{"formula": "Hg₃AsO₄I", "sg": "P2₁/m", "xc": "HSE06+D3", "formation energy [eV/atom]": -0.66}
{"formula": "technetium mononitride", "sg": "Imm2", "xc": "DFT-r2SCAN", "formation energy [eV/atom]": -0.06}
{"formula": "NiGa3", "sg": "P4/mmm", "xc": "DFT-r2SCAN", "formation energy [eV/atom]": -0.08}
{"formula": "InAg₂Li₄", "sg": "C2/m", "xc": "DFT-PBEsol", "formation energy [eV/atom]": -0.23}
{"formula": "K2FeGeTe4", "sg": "C2", "xc": "DFT-r2SCAN", "formation energy [eV/atom]": -0.57}
{"formula": "YLiB₂C₆", "sg": "P-6m2", "xc": "DFT-r2SCAN", "formation energy [eV/atom]": -0.17}
{"formula": "Al₁₀Ir₃Os₃Re₄", "sg": "P4mm", "xc": "DFT-r2SCAN", "formation energy [eV/atom]": -0.62}
{"formula": "LuCu2ScO4", "sg": "P-3m1", "xc": "r2SCANh", "formation energy [eV/atom]": -2.61}